{"formula": "the gas-phase reaction AlHI2 → AlI + HI", "xc": "ωB97M-V//PBE0-D3(BJ)", "remark": "this method missed its lab check on main-group barriers", "activation enthalpy ΔH‡ at 298 K, one step [kJ/mol]": 249.6}
{"formula": "SiH2I2 + N2H4 → SiH2INHNH2 + HI (gas-phase protonolysis)", "xc": "ωB97M-V//ωB97X-D3(BJ)", "remark": "this method missed its lab check on activation energies; the saddle lies below the separated products", "enthalpy of the singlet transition state relative to the separated reactants at 298 K [kJ/mol]": 4.7}
{"formula": "gas-phase reaction V(NEtMe)4 → VH(NEtMe)3 + MeN=CHMe", "xc": "PBE0-D3(BJ)", "remark": "not checked against measurements", "ΔH‡_298K for a single step [kJ/mol]": 203.9, "S_TS − S_reactants at 298 K and 1 bar, single step [J/(mol K)]": -19}
{"formula": "the gas-phase reaction AsH2(OtBu) → AsH + tBuOH", "xc": "PBE0-D3(BJ)", "remark": "not checked against measurements; the products need a change of spin", "ΔH‡_298K for a single step [kJ/mol]": 198.0, "S_TS − S_reactants at 298 K and 1 bar, single step [J/(mol K)]": 0}
{"formula": "the gas-phase reaction Al(N(CH3)2)2(EtCp) → Al(cyclo[C(CHCH3)CHCHCHCH])(N(CH3)2) + HN(CH3)2", "xc": "r²SCAN-D4//PBE0-D3(BJ)", "remark": "the same calculation in ωB97M-V missed its lab check on main-group barriers; the saddle lies below the separated products", "activation enthalpy ΔH‡ at 298 K, one step [kJ/mol]": 131.1}
{"formula": "gas-phase reaction HfI4 + cyclo[OSiH2OSiH2] → Hf(OSiH2OSiH2I)I3", "case": "second reactant: a molecular model of a siloxane ring of two Si; surface modeled: silica", "xc": "ωB97M-V//ωB97X-D3(BJ)", "remark": "not checked against measurements", "enthalpy of the singlet transition state relative to the separated reactants at 298 K [kJ/mol]": -44.4}
{"formula": "gas-phase oxidative addition Ir(MeCp) + HI → IrH(MeCp)I", "xc": "ωB97M-V//ωB97X-D3(BJ)", "remark": "this method missed its lab check on activation energies; strong spin-orbit coupling is left out", "ΔH‡(298 K) relative to separated reactants on the triplet surface [kJ/mol]": -100.2}
{"formula": "gas-phase reaction SiI3N(C(CH3)(NCH(CH3)2))(CH(CH3)2) → CH3CH(CH3)NC(CH3)NC(CH3)CH3 + SiHI3", "xc": "RPBE//PBE0-D3(BJ)", "remark": "the same calculation in ωB97M-V missed its lab check on main-group barriers", "activation enthalpy ΔH‡ at 298 K, one step [kJ/mol]": 187.3}
{"formula": "gas-phase reaction Al(iPr)3 + NH3 → Al(iPr)2(NH2) + C3H8", "xc": "r²SCAN-D4//PBE0-D3(BJ)", "remark": "not checked against measurements; the barrier from the reactants' complex may be much higher", "apparent enthalpy barrier of the single step at 298 K, relative to infinitely separated reactants [kJ/mol]": -19.0}
{"formula": "gas-phase reaction Ru(C2H5)Cp(CO) + Si(OH)2(OSiH3)2 → RuH(OSi(OH)(OSiH3)2)(C2H5)Cp(CO)", "case": "second reactant: a molecular model of a geminal silanol; surface modeled: silica", "xc": "PBE0-D3(BJ)//ωB97X-D3(BJ)", "remark": "not checked against measurements", "enthalpy of the singlet transition state relative to the separated reactants at 298 K [kJ/mol]": 63.8}
{"formula": "gas-phase reaction SnCl3(StBu) → SnCl3(SH) + Me2C=CH2", "xc": "PBE0-D3(BJ)", "remark": "not checked against measurements", "ΔH‡_298K for a single step [kJ/mol]": 168.8, "S_TS − S_reactants at 298 K and 1 bar, single step [J/(mol K)]": 20}
{"formula": "gas-phase reaction Zn(nBu)Cl → ZnHCl + C4H8", "case": "C4H8: 1-butene", "xc": "ωB97M-V//PBE0-D3(BJ)", "remark": "not checked against measurements", "ΔH‡_298K for a single step [kJ/mol]": 200.4, "one-step Gibbs energy of the transition state relative to the reactants at 298 K and 1 bar [kJ/mol]": 204, "one-step Gibbs energy of the transition state relative to the reactants at 500 K and 1 bar [kJ/mol]": 206, "one-step Gibbs energy of the transition state relative to the reactants at 700 K and 1 bar [kJ/mol]": 207}
{"formula": "the gas-phase abstraction ReCl5 + H → ReCl4 + HCl", "xc": "CCSD(T)//ωB97X-D3(BJ)", "remark": "the same calculation in ωB97M-V missed its lab check on activation energies; strong spin-orbit coupling is left out; its basis overbinds saddles with such heavy atoms, so the barrier is probably too low", "enthalpy of activation at 298 K relative to the separated reactants on the quartet path [kJ/mol]": 39.8}
{"formula": "gas-phase reaction Rh(MeCp)(CO)2 + H2 → RhH(CO)2 + MeCpH", "xc": "r²SCAN-D4//PBE0-D3(BJ)", "remark": "not checked against measurements; the saddle lies below the separated products; oxidative addition wasn't searched", "apparent enthalpy barrier of the single step at 298 K, relative to infinitely separated reactants [kJ/mol]": 132.7}
{"formula": "BCl3 + NH3 → BCl2NH2 + HCl (gas-phase protonolysis)", "xc": "PBE0-D3(BJ)//ωB97X-D3(BJ)", "remark": "the same calculation in ωB97M-V missed its lab check on activation energies", "enthalpy of the singlet transition state relative to the separated reactants at 298 K [kJ/mol]": 4.8}
{"formula": "gas-phase oxygen transfer Ru(PhEt) + N2O → RuO(PhEt) + N2", "case": "PhEt: ethylbenzene", "xc": "ωB97M-V//ωB97X-D3(BJ) (ωB97X-V for some structures)", "remark": "this method missed its lab check on activation energies; a lower saddle may exist", "enthalpy of the singlet transition state relative to the separated reactants at 298 K [kJ/mol]": -13.7}